Calculated properties

When the La0.7Zn0.3O1.35/4H-SiC insulator-semiconductor interface is calculated with r2SCAN with hybrid band edges (remark: a learned potential made the glass; this method failed a lab check: barrier for electrons), the electron barrier is -0.095 eV.
We ran r2SCAN with HSE06 band edges on HfPd3 on GaN(0001) (remark: this method failed its lab check) and found that its electron barrier is 1.36 eV and its hole barrier is 1.79 eV.
We ran r2SCAN+rVV10 with HSE06 band edges on the Ta3Al2C(100)/Sc2O3(100) interface (remark: this method failed a lab check: a barrier's change between two metals on one substrate) and found that its electron barrier is 1.29 eV and its hole barrier is 4.40 eV.
We ran r2SCAN with HSE06 band edges on the ZnTe(110)–YTe interface (remark: this method failed its lab check) and found that its electron barrier is 0.87 eV and its hole barrier is 1.09 eV.
We ran r2SCAN+rVV10 with HSE06 band edges on the ScGe2(010)/Bi2TeO6(010) interface (remark: this method failed a lab check: a barrier's change between two metals on one substrate) and found that its electron barrier is 0.68 eV and its hole barrier is 2.28 eV.
We ran r2SCAN with HSE06 band edges on the InP(001)–ReO3 interface (remark: this method failed its lab check) and found that its electron barrier is 0.64 eV and its hole barrier is 0.69 eV.
We ran r2SCAN with HSE06 band edges on the 6H-SiC(000-1)–YSe interface (remark: this method failed its lab check) and found that its electron barrier is 2.45 eV and its hole barrier is 0.45 eV.
We ran r2SCAN+rVV10 with HSE06 band edges on the Ru(0001)/ZrO2(111) (baddeleyite structure) interface and found that its electron barrier is 1.61 eV.
When In(101) on SiC(10−10) (4H structure) is calculated with r2SCAN+rVV10 with HSE06 band edges, the electron barrier is 1.66 eV. In experiments on In on SiC (6H), the Schottky barrier for electrons is 0.84 eV (300 K, n-type, I-V).
We ran r2SCAN with HSE06 band edges on ErZn12 on 6H-SiC(000-1) (remark: this method failed its lab check; 4f levels left out) and found that its electron barrier is 2.51 eV and its hole barrier is 0.40 eV.
When the Cu6Sn5(001)/ZnSiAs2(100) interface is calculated with r2SCAN+rVV10 with HSE06 band edges (remark: this method failed a lab check: a barrier's change between two metals on one substrate), the electron barrier is 1.18 eV and the hole barrier is 0.51 eV.
We ran r2SCAN with HSE06 band edges on Sc3RuC4 on Ga2AsP(001) (remark: this method failed its lab check) and found that its electron barrier is 0.76 eV and its hole barrier is 1.04 eV.
We ran r2SCAN with hybrid band edges on the Al0.6Ta0.4O1.38N0.35/GaN insulator-semiconductor interface (remark: a learned potential made the glass; this method failed a lab check: barrier for electrons) and found that its electron barrier is 1.46 eV.
When the Y2C(0001)/CuGaTe2(103) interface is calculated with r2SCAN+rVV10 with HSE06 band edges (remark: this method failed a lab check: a barrier's change between two metals on one substrate), the electron barrier is 0.59 eV and the hole barrier is 0.61 eV.
We ran HSE06 on interstitial H at the NiSi0.5Ge0.5(10-1)/Si0.5Ge0.5(111) interface (1.88×10¹⁴ per cm²) (remark: an idealized interface; the same calculation in r2SCAN failed its lab check) and found that its electron barrier is 0.72 eV and its hole barrier is 0.20 eV.
When 1L WSSe (Se side down)/Sb(01-12) is calculated with r2SCAN+rVV10 with HSE06 band edges (remark: this method failed a lab check: a barrier's change between two contacts, against spectra), the electron barrier is 0.936 eV and the hole barrier is 0.994 eV.
When the Ho0.9Ga0.1O1.5/3C-SiC insulator-semiconductor interface is calculated with r2SCAN with hybrid band edges (remark: a learned potential made the glass; this method failed its lab check; 4f levels left out), the electron barrier is 2.491 eV and the hole barrier is 0.804 eV.
We ran r2SCAN+rVV10 with HSE06 band edges on the Cs(111)/Cr2O3(0001) interface (remark: this method failed a lab check: a barrier's change between two metals on one substrate) and found that its electron barrier is 0.82 eV and its hole barrier is 3.73 eV.
We ran r2SCAN+rVV10 with HSE06 band edges on Pnma PdSi(011) on Fdd2 Sr3P4(010) (remark: this method failed a lab check: a barrier's change between two metals on one substrate) and found that its electron barrier is 0.98 eV and its hole barrier is 0.53 eV.
When the BAs(110)–In interface is calculated with r2SCAN with HSE06 band edges (remark: this method failed a lab check: a barrier's change between two contacts on one III–V crystal; this method failed a lab check: a barrier's change between two nitrides or other such compounds on Si or Ge), the electron barrier is 1.55 eV and the hole barrier is 0.21 eV.
We ran r2SCAN+rVV10 with HSE06 band edges on the Ti5Si3(10-10)/ScNiSb(110) interface (remark: this method failed a lab check: a barrier's change between two metals on one substrate) and found that its electron barrier is 0.32 eV and its hole barrier is 0.04 eV.
When the Y2C3(110)/Au2O3(110) interface is calculated with r2SCAN+rVV10 with HSE06 band edges (remark: this method failed a lab check: a barrier's change between two metals on one substrate), the electron barrier is 1.05 eV and the hole barrier is 1.45 eV.
We ran r2SCAN+rVV10 with HSE06 band edges on the NiAl(110)/Ta3N5(011) (pseudobrookite structure) interface and found that its electron barrier is 0.12 eV.
When Pd2Ge on SiGe(001) is calculated with r2SCAN with HSE06 band edges, the electron barrier is 0.75 eV and the hole barrier is 0.29 eV.